Compound	Space group	Functional	Total magnetic moment per atom [μB per atom]
GeSeS	P21/c	r2SCAN meta-GGA	0.00
monoclinic CdCsTe2	P21/c, #14	r2SCAN+rVV10	0.00
hexagonal Ta4GeC3	P63/mmc, #194	r2SCAN+rVV10	0.00
orthorhombic BiSeBr	Pnma, #62	r2SCAN+D4	0.00